Computed values

P63/mmc AuSn(10-11) on P42/mnm ZnSb2O6(100) by r²SCAN+rVV10 with HSE06 band edges (remark: this method failed a lab check: a barrier's change between two metals on one substrate) => electron barrier height -0.195 eV, hole barrier height 3.01 eV
Al (111) (Fm-3m)/Li3P (10-10) (P63/mmc) interface, fit 3 by r²SCAN+rVV10 with HSE06 band edges (remark: this method failed a lab check: a barrier's change between two metals on one substrate) => electron barrier height -0.154 eV, hole barrier height 1.44 eV
WSi2 (001) (I4/mmm)/BaTe (100) (Fm-3m) interface by r²SCAN+rVV10 with HSE06 band edges (remark: this method failed a lab check: a barrier's change between two metals on one substrate) => electron barrier height 0.770 eV, hole barrier height 1.27 eV
IrGe (011) (Pnma)/AlN (11-20) (P63mc) interface by r²SCAN+rVV10 with HSE06 band edges (remark: this method failed a lab check: a barrier's change between two metals on one substrate) => electron barrier height 2.89 eV, hole barrier height 2.76 eV
YGe (010) (Cmcm)/CaBr2 (010) (Pnnm) interface by r²SCAN+rVV10 with HSE06 band edges (remark: this method failed a lab check: a barrier's change between two metals on one substrate) => electron barrier height 0.676 eV, hole barrier height 5.21 eV
Pd(001) on MgGa2O4(001) (spinel structure) by r²SCAN+rVV10 with HSE06 band edges => electron barrier height 1.90 eV
Ir(001) on NaTaO3(001) (orthorhombic perovskite structure) by r²SCAN+rVV10 with HSE06 band edges => electron barrier height 0.949 eV
Au (100) (Fm-3m)/KO (010) (Cmce) interface by r²SCAN+rVV10 with HSE06 band edges (remark: this method failed a lab check: a barrier's change between two metals on one substrate) => electron barrier height 3.27 eV, hole barrier height 0.967 eV
Pm-3m NbIr3(110) on F-43m ZnTe(110), fit 2 by r²SCAN+rVV10 with HSE06 band edges (remark: this method failed a lab check: a barrier's change between two metals on one substrate) => electron barrier height 0.974 eV, hole barrier height 1.06 eV
Cmcm YGe(001) on P63mc GaN(10-10) by r²SCAN+rVV10 with HSE06 band edges (remark: this method failed a lab check: a barrier's change between two metals on one substrate) => electron barrier height 0.930 eV, hole barrier height 2.27 eV
WSSe monolayer (Se side down) supported on VN (100) by r²SCAN+rVV10 with HSE06 band edges (remark: this method failed a lab check: a barrier's change between two contacts, against spectra) => electron barrier height 0.565 eV, hole barrier height 1.36 eV
Nb2AlC (10-10) (P63/mmc)/BaTiF6 (11-20) (R-3m) interface by r²SCAN+rVV10 with HSE06 band edges (remark: this method failed a lab check: a barrier's change between two metals on one substrate) => electron barrier height 0.560 eV, hole barrier height 6.08 eV
Ti (10-11) (P63/mmc)/Sb2Se3 (100) (Pnma) interface by r²SCAN+rVV10 with HSE06 band edges (remark: this method failed a lab check: a barrier's change between two metals on one substrate) => electron barrier height 0.326 eV, hole barrier height 1.02 eV
Fm-3m Al(100) on Fm-3m LiF(100) by r²SCAN+rVV10 with HSE06 band edges (remark: this method failed a lab check: a barrier's change between two metals on one substrate) => electron barrier height 6.21 eV, hole barrier height 5.64 eV
NbRu (101) (P4/mmm)/AlP (110) (F-43m) interface by r²SCAN+rVV10 with HSE06 band edges (remark: this method failed a lab check: a barrier's change between two metals on one substrate) => electron barrier height 0.268 eV, hole barrier height 2.00 eV
FePd (001) (P4/mmm)/SrTiO3 (100) (Pm-3m) interface by r²SCAN+rVV10 with HSE06 band edges (remark: this method failed a lab check: a barrier's change between two metals on one substrate) => electron barrier height 0.735 eV, hole barrier height 2.60 eV